DFT results

r2SCAN run on Mg₃BiSb₅ [I2₁2₁2₁], temperature: 900, carriers: electrons, doping: 19 finished: electron drift mobility along the second-best axis at T = 900 K from AMSET = 69 cm2/V·s, polar optical phonon (POP) fraction of intrinsic electron scattering at 900 K = 81 %, electron POP scattering rate at 900 K (undoped crystal) = 70.2 per ps, AMSET carrier mobility at an n-type doping level of 10¹⁹ cm⁻³ and T = 900 K = 51 cm2/V·s, n-type electrical conductivity from AMSET at a carrier density of 10¹⁹ cm⁻³ and T = 900 K = 81 S/cm, (S²σ)_max along the best-performing axis (n-type, T = 900 K, AMSET) = 56.4 μW/(cm K²)
r2SCAN run on AgCuB₂Se₄ [I-4], temperature: 900, carriers: electrons, doping: 19 finished: electron drift mobility along the second-best axis at T = 900 K from AMSET = 34 cm2/V·s, polar optical phonon (POP) fraction of intrinsic electron scattering at 900 K = 86 %, electron POP scattering rate at 900 K (undoped crystal) = 78.6 per ps, AMSET carrier mobility at an n-type doping level of 10¹⁹ cm⁻³ and T = 900 K = 27 cm2/V·s, n-type electrical conductivity from AMSET at a carrier density of 10¹⁹ cm⁻³ and T = 900 K = 44 S/cm, (S²σ)_max along the best-performing axis (n-type, T = 900 K, AMSET) = 33.0 μW/(cm K²)